Computed values

rocksalt zinc monoxide (#225), uniaxial ε_[001] = +1.5%, ε⊥ = 0 | r²SCAN | mean distance to the nearest neighbour 2.139 Å | shortest distance from O to its first shell of neighbours 2.139 Å | longest distance from O to its first shell of neighbours 2.171 Å
V3Cu (#65), cell parameters taken from V3Pd | r²SCAN | mean distance to the nearest neighbour 2.563 Å | mean distance from the Cu site to its 8 nearest neighbours 2.622 Å
W3Ir (#223), cell parameters taken from Cr3Ir | r²SCAN | mean distance to the nearest neighbour 2.374 Å | mean distance from the W site to its 14 nearest neighbours 2.679 Å
In2PdNi (#123), +4.5% shear, axes [001] and [100] | r²SCAN | mean distance to the nearest neighbour 2.712 Å | shortest distance from Ni to its first shell of neighbours 2.712 Å | longest distance from Ni to its first shell of neighbours 2.830 Å